Computed values

Au2Pb on AlGaN2(0001) by r²SCAN → interface energy E<sub>int</sub> 1.13 J/m²
Hf on Ga2AsP(001) by r²SCAN → interface energy E<sub>int</sub> -0.98 J/m²
tungsten disilicide/silicon (001) metal-semiconductor junction, with B segregation by r²SCAN → interface energy E<sub>int</sub> 1.69 J/m²
Er<sub>3</sub>Si<sub>5</sub>/silicon (001) metal-semiconductor junction, with Ir segregation by r²SCAN → interface energy E<sub>int</sub> 0.42 J/m²
ScNiGa<sub>2</sub>/aluminum arsenide (001) metal-semiconductor junction by r²SCAN → interface energy E<sub>int</sub> 0.67 J/m²
cobalt aluminide/aluminum nitride (000-1) metal-semiconductor junction by r²SCAN → interface energy E<sub>int</sub> 1.79 J/m²
YPd3 on O-terminated diamond(110) by r²SCAN → interface energy E<sub>int</sub> -0.41 J/m²
La<sub>5</sub>Si<sub>3</sub>/silicon (001) metal-semiconductor junction, with Pd segregation by r²SCAN → interface energy E<sub>int</sub> -0.21 J/m²
nickel monoboride/c-BN (001) metal-semiconductor junction by r²SCAN → interface energy E<sub>int</sub> 3.77 J/m²
YAu on Si(110) by r²SCAN → interface energy E<sub>int</sub> 0.52 J/m²
Pd2Ge on AlAs(110) by r²SCAN → interface energy E<sub>int</sub> 0.92 J/m²
MgLa/3C-SiC (001) metal-semiconductor junction by r²SCAN → interface energy E<sub>int</sub> 1.16 J/m²